When gaseous CHF2CF2CHF2 (name: 1,1,2,2,3,3-hexafluoropropane) is calculated with binary-encounter-Bethe (BEB) theory on Hartree-Fock orbitals with an ωB97M-V threshold (remark: not checked against measurements; its ionization threshold is unsure), the σ$_{ion}$ (total, electron impact, 200 eV) is 9.55 Å², the σ$_{ion}$ (total, electron impact, 500 eV) is 6.44 Å² and the σ$_{ion}$ (total, electron impact, 1000 eV) is 4.13 Å².